First-principles data

zinc-blende GaP [F-43m], Te on P's site next to a vacancy of P, charge 0, atom: Te with 4 Ga at 2.63 to 2.99 Å, part of the defect by PBEsol ΔSCF on r2SCAN geometries (remark: such values missed their lab check, which had only other elements; one k-point can split like atoms by about 0.3 eV) -> Te 3d BE shift referenced to the tellurium-on-phosphorus defect with charge +1 -0.47 eV